First-principles data

We ran ωB97M-V/C-PCM//B3LYP-D4 on the aqueous cleavage of the Ti-O bond of Ti(OH)3-OSi(OH)3 (a cluster model of a silicate of Ti) by H2O2 (keeping its O-O bond) (3 further explicit waters, etchant at 1 mol/L, a path on which the metal first binds the new group) (remark: this method missed its lab check; includes the metal's uptake of water; the metal may hold too few waters; forms with a further bridge, which can be much lower, were left out) and found that its relative Gibbs energy of the pre-reactive complex (25 °C, separated reactants as zero) is 6.6 kJ mol⁻¹, its Gibbs free energy of the first transition state (Ti-O bond formation) relative to the separated reactants at 25 °C is 7.5 kJ mol⁻¹, its Gibbs free energy of the first intermediate (bond intact, new non-water ligand on the metal) relative to the separated reactants at 25 °C is -4.7 kJ mol⁻¹, its TS2 free energy referenced to the free reactants (H-transfer step, T = 25 °C) is 22.3 kJ mol⁻¹, its G(INT2) − G(separated reactants) at 25 °C (bond intact, new non-aqua ligand on the metal) is -20.6 kJ mol⁻¹ and its Gibbs free energy change at 25 °C from the isolated reactants to the third transition state (transfer of hydrogen) is -3.9 kJ mol⁻¹. When the aqueous cleavage of the Si-Cl bond of Si(SiH3)3-Cl (a cluster model of silicon after a halogen's etch) by OH⁻ (1 further explicit water, etchant at 1 mol/L, direct path with no adduct) is calculated with DLPNO-CCSD(T)/CBS//B3LYP-D4 plus ωB97M-V/SMD solvation (remark: this method missed its lab check; with so few waters the separated reactants lie too high, so the etchant seems too reactive), the relative Gibbs energy of the pre-reactive complex (25 °C, separated reactants as zero) is 31.3 kJ mol⁻¹ and the relative free energy of the product complex (PC) at 25 °C, with the sum of the isolated reactants set to zero is -102.7 kJ mol⁻¹. We ran ωB97M-V/SMD//B3LYP-D4 on the H₂O₂-induced oxidation in water of the Ge–Si linkage in a GeH₂(SiH₃)–SiH₃ cluster representing SiGe (extra explicit H2O: 4, etchant: 1 mol/L, reaction type: multistep oxidation) (remark: this method missed its lab check) and found that its relative Gibbs energy of the pre-reactive complex (25 °C, separated reactants as zero) is 27.4 kJ mol⁻¹, its Gibbs energy change on forming the intermediate (bond not yet broken) from the isolated reactants at 25 °C is 103.8 kJ mol⁻¹, its Gibbs energy of the second transition state relative to the separated reactants (Ge-O forms, Ge-Si breaks, O-O breaks and H transfer, 25 °C) is 120.1 kJ/mol and its relative free energy of the product complex (PC) at 25 °C, with the sum of the isolated reactants set to zero is -397.7 kJ mol⁻¹. When the oxidation of the Si–C bond in Si(OH)F₂-CH₃ (a cluster model of a low-k organosilicate dielectric) by aqueous H₂SO₅ (+3 explicit H2O, [preassociated etchant] = 1 M, stepwise oxidation) is calculated with PBE0-D3(BJ)/SMD//B3LYP-D4 (remark: this method missed its lab check), the relative Gibbs energy of the pre-reactive complex (25 °C, separated reactants as zero) is 14.5 kJ mol⁻¹, the free energy of TS1 with respect to the isolated reactants at 25 °C (Si–O formation with 2 H transfers) is 58.9 kJ mol⁻¹, the free energy of the adduct intermediate relative to the isolated reactants at 25 °C is 58.4 kJ mol⁻¹, the Gibbs energy of the second transition state relative to the separated reactants (C-O forms, Si-C breaks, O-O breaks and 2 H transfers, 25 °C) is 123.2 kJ/mol and the relative free energy of the product complex (PC) at 25 °C, with the sum of the isolated reactants set to zero is -314.5 kJ mol⁻¹. When acid-promoted hydrolysis of the Zr–N linkage in ZrF₃-NH₂, a molecular model of surface-oxidised zirconium nitride, by H₃O⁺ in the aqueous phase (with 3 extra water molecules treated explicitly, 1 mol L⁻¹ etchant, via hydrolysis) is calculated with ωB97M-V/C-PCM//B3LYP-D4 (remark: this method missed its lab check; includes the metal's uptake of water; the metal may hold too few waters), the relative Gibbs energy of the pre-reactive complex (25 °C, separated reactants as zero) is -183.3 kJ mol⁻¹, the ΔG(TS) relative to separated reactants (Zr–N bond breaking, H transfer, 25 °C) is -145.5 kJ mol⁻¹ and the relative free energy of the product complex (PC) at 25 °C, with the sum of the isolated reactants set to zero is -202.5 kJ mol⁻¹. We ran PBE0-D3(BJ)/SMD//B3LYP-D4 on the reaction in which the HF₂⁻ anion, accompanied by the NH₄⁺ cation, splits the Si–O bond of Si(CH₃)₂(OH)–OSiH₃ (a cluster model of a low-permittivity organosilicate) in water (microsolvated by 3 additional H2O, c(preassociated etchant) = 1 mol/L, associative path) (remark: this method missed its lab check) and found that its relative Gibbs energy of the pre-reactive complex (25 °C, separated reactants as zero) is 17.6 kJ mol⁻¹, its Gibbs free energy of the first transition state (Si-F bond formation) relative to the separated reactants at 25 °C is 75.2 kJ mol⁻¹, its free energy of the adduct intermediate relative to the isolated reactants at 25 °C is 67.9 kJ mol⁻¹ and its relative free energy of the product complex (PC) at 25 °C, with the sum of the isolated reactants set to zero is 20.1 kJ mol⁻¹. We ran r2SCAN-D4/SMD//B3LYP-D4 on wet-etch cleavage of the Sn–O linkage of Sn(OH)₃–OIn(OH)₂(H₂O) by HF₂⁻ in water, a cluster model of an oxide of In, Ga, Zn or Sn such as IGZO or ITO (3 additional explicit H₂O, etchant at 1 mol L⁻¹, path starting with binding of the new group at the metal center) (remark: this method missed its lab check; includes the metal's uptake of water; the metal may hold too few waters; forms with a further bridge, which can be much lower, were left out) and found that its relative Gibbs energy of the pre-reactive complex (25 °C, separated reactants as zero) is -104.1 kJ mol⁻¹, its Gibbs free energy of the first transition state (Sn-F bond formation) relative to the separated reactants at 25 °C is -79.2 kJ mol⁻¹ and its Gibbs energy of the Sn–F bond-forming transition state (TS2) at 25 °C measured from the reactants at infinite separation is -96.9 kJ mol⁻¹. When the aqueous cleavage of the Si-O bond of Si(CF3)(OH)2-OSiH3 (a cluster model of a low-k film or a silane's monolayer) by water (helped by H3PO4) (3 further explicit waters, etchant at 1 mol/L, associative path) is calculated with LC-ωPBE-D3(BJ)/SMD//B3LYP-D4 (remark: this method missed its lab check), the relative Gibbs energy of the pre-reactive complex (25 °C, separated reactants as zero) is 11.6 kJ mol⁻¹, the Gibbs free energy of the first transition state (Si-O bond formation) relative to the separated reactants at 25 °C is 43.5 kJ mol⁻¹, the G_rel of the 1st intermediate (adduct, T = 25 °C, referenced to separated reactants) is 42.1 kJ mol⁻¹, the ΔG(TS2, 2 H transfers) vs. separated reactants at 25 °C is 48.1 kJ mol⁻¹, the Gibbs energy ΔG of the 2nd intermediate (addition complex) relative to the infinitely separated reactants at 25 °C is 43.0 kJ mol⁻¹ and the Gibbs free energy change at 25 °C from the isolated reactants to the third transition state (transfer of hydrogen) is 52.8 kJ mol⁻¹. When NH₃-assisted hydrolysis of the Si–N bond in the silicon nitride cluster model Si(NH₂)₂F-N(SiH₃)₂ in aqueous solution (extra explicit waters: 3, etchant: 1 M, mechanism: associative) is calculated with r2SCAN-D4/SMD//B3LYP-D4 (remark: this method missed its lab check), the relative Gibbs energy of the pre-reactive complex (25 °C, separated reactants as zero) is 24.9 kJ mol⁻¹, the Gibbs free energy of the first transition state (Si-O bond formation) relative to the separated reactants at 25 °C is 42.8 kJ mol⁻¹, the G_rel of the 1st intermediate (adduct, T = 25 °C, referenced to separated reactants) is 27.2 kJ mol⁻¹, the Gibbs energy ΔG of the 2nd intermediate (addition complex) relative to the infinitely separated reactants at 25 °C is 15.8 kJ mol⁻¹, the ΔG(separated reactants → adduct IM3) at 25 °C is -16.3 kJ mol⁻¹ and the ΔG(INT4) vs. separated reactants (adduct, 25 °C) is 20.2 kJ mol⁻¹. When the breaking of the Cd-S bond in a cluster model of CdS, Cd(OH)(H₂O)₂-SH, on reaction with HCl in the aqueous phase (3 extra explicit H2O, [preassociated etchant] = 1 M, via initial coordination of the entering group to the metal) is calculated with r2SCAN-D4/SMD//B3LYP-D4 (remark: this method missed its lab check; includes the metal's uptake of water; the metal may hold too few waters), the relative Gibbs energy of the pre-reactive complex (25 °C, separated reactants as zero) is -68.6 kJ mol⁻¹, the Gibbs free energy of the first transition state (Cd-Cl bond formation) relative to the separated reactants at 25 °C is -61.9 kJ mol⁻¹, the G(intermediate) − G(separated reactants) at 25 °C (bond intact, new non-aqua ligand on the metal) is -84.2 kJ mol⁻¹, the free energy of the second transition state (Cd–S bond breaking) relative to the isolated reactants at 25 °C is -25.9 kJ mol⁻¹ and the relative free energy of the product complex (PC) at 25 °C, with the sum of the isolated reactants set to zero is -31.0 kJ mol⁻¹. We ran LC-ωPBE-D3(BJ)/SMD//B3LYP-D4 on the aqueous cleavage of the Ta-N bond of TaO(OH)2-NHTaO(OH)2 (a cluster model of the oxidised surface of a nitride of Ta) by OH⁻ (3 further explicit waters, etchant at 1 mol/L, hydrolysis) (remark: this method missed its lab check; includes the metal's uptake of water; the metal may hold too few waters; forms with a further bridge, which can be much lower, were left out) and found that its relative Gibbs energy of the pre-reactive complex (25 °C, separated reactants as zero) is -178.4 kJ mol⁻¹, its free energy change from the separate reactants to the Ta-N bond-breaking transition state at 25 °C is -133.1 kJ mol⁻¹ and its relative free energy of the product complex (PC) at 25 °C, with the sum of the isolated reactants set to zero is -211.6 kJ mol⁻¹. We ran PBE0-D3(BJ)/SMD//B3LYP-D4 on the breaking of the Si-N bond by HF₂⁻(aq) in SiN_x modeled as the cluster Si(NH₂)₂(OH)-NHSiH₃ (extra explicit waters: 2, etchant: 1 M, mechanism: associative) (remark: this method missed its lab check) and found that its relative Gibbs energy of the pre-reactive complex (25 °C, separated reactants as zero) is 9.5 kJ mol⁻¹, its Gibbs free energy of the first transition state (Si-F bond formation) relative to the separated reactants at 25 °C is 46.8 kJ mol⁻¹, its G_rel of the 1st intermediate (adduct, T = 25 °C, referenced to separated reactants) is -25.6 kJ mol⁻¹, its Gibbs energy of the Si–F bond-forming transition state (TS2) at 25 °C measured from the reactants at infinite separation is 46.4 kJ mol⁻¹, its Gibbs energy ΔG of the 2nd intermediate (addition complex) relative to the infinitely separated reactants at 25 °C is 18.3 kJ mol⁻¹ and its Gibbs free energy change at 25 °C from the isolated reactants to the third transition state (transfer of hydrogen) is 33.7 kJ mol⁻¹. When the breaking of the Ge-O bond in a cluster model of GeO₂, Ge(OH)₃-OGe(OH)₃, on reaction with HF₂⁻ in the aqueous phase (extra explicit waters: 2, etchant: 1 M, mechanism: associative) is calculated with r2SCAN-D4/SMD//B3LYP-D4 (remark: this method missed its lab check), the relative Gibbs energy of the pre-reactive complex (25 °C, separated reactants as zero) is -12.2 kJ mol⁻¹, the G(TS1) − G(separated reactants) for Ge–F bond formation with H transfer at 25 °C is -1.5 kJ mol⁻¹, the free energy of the adduct intermediate relative to the isolated reactants at 25 °C is -9.9 kJ mol⁻¹, the free energy of the second transition state (Ge–O bond breaking and hydrogen transfer) with respect to the isolated reactants at 25 °C is -0.9 kJ mol⁻¹ and the relative free energy of the product complex (PC) at 25 °C, with the sum of the isolated reactants set to zero is -31.0 kJ mol⁻¹. We ran DLPNO-CCSD(T)/CBS//B3LYP-D4 plus ωB97M-V/SMD solvation on the breaking of the Si-Ge bond in a cluster model of SiGe, SiH₂(GeH₃)-GeH₃, on reaction with HF₂⁻ in the aqueous phase (with 1 more explicit water and 1 M etchant, adduct-forming associative path) (remark: this method missed its lab check; with so few waters the separated reactants lie too high, so the etchant seems too reactive) and found that its relative Gibbs energy of the pre-reactive complex (25 °C, separated reactants as zero) is 33.3 kJ mol⁻¹, its Gibbs free energy of the first transition state (Si-F bond formation) relative to the separated reactants at 25 °C is 74.8 kJ mol⁻¹, its free energy of the adduct intermediate relative to the isolated reactants at 25 °C is 56.8 kJ mol⁻¹, its ΔG_TS2 (Si-Ge breaking + 2 H transfers, T = 25 °C, relative to the free reactants) is 106.2 kJ mol⁻¹ and its relative free energy of the product complex (PC) at 25 °C, with the sum of the isolated reactants set to zero is -48.5 kJ mol⁻¹. When hydrolysis of the Ge–Si bond in the SiGe cluster model Ge(SiH₃)(OH)F-SiH₃ by H2O in aqueous solution (3 additional explicit water molecules, pure water, associative mechanism) is calculated with r2SCAN-D4/SMD//B3LYP-D4 (remark: this method missed its lab check), the relative Gibbs energy of the pre-reactive complex (25 °C, separated reactants as zero) is 9.6 kJ mol⁻¹, the G_rel of the 1st intermediate (adduct, T = 25 °C, referenced to separated reactants) is 53.0 kJ mol⁻¹, the free energy of the second transition state (Ge–Si bond breaking) relative to the isolated reactants at 25 °C is 148.2 kJ mol⁻¹, the ΔG(IM2) relative to isolated reactants (bond cleaved, new group on central atom, T = 25 °C) is 140.6 kJ mol⁻¹ and the relative free energy of the product complex (PC) at 25 °C, with the sum of the isolated reactants set to zero is -10.0 kJ mol⁻¹. When F⁻-induced Si–O bond scission in the SiO₂ model cluster SiF₃-OSi(OH)₃ in water (with 1 more explicit water and 1 M etchant, adduct-forming associative path) is calculated with r2SCAN-D4/SMD//B3LYP-D4 (remark: this method missed its lab check; with so few waters the separated reactants lie too high, so the etchant seems too reactive), the relative Gibbs energy of the pre-reactive complex (25 °C, separated reactants as zero) is -29.0 kJ mol⁻¹, the Gibbs free energy of the first transition state (Si-F bond formation) relative to the separated reactants at 25 °C is -27.4 kJ mol⁻¹, the G_rel of the 1st intermediate (adduct, T = 25 °C, referenced to separated reactants) is -78.8 kJ mol⁻¹, the Gibbs energy of the Si–O bond-forming transition state (TS2) at 25 °C measured from the reactants at infinite separation is -55.8 kJ mol⁻¹, the Gibbs energy ΔG of the 2nd intermediate (addition complex) relative to the infinitely separated reactants at 25 °C is -65.4 kJ mol⁻¹ and the Gibbs energy ΔG at 25 °C of transition state 3 (silicon–oxygen bond cleavage accompanied by hydrogen transfer) referenced to infinitely separated reactants is -14.5 kJ mol⁻¹.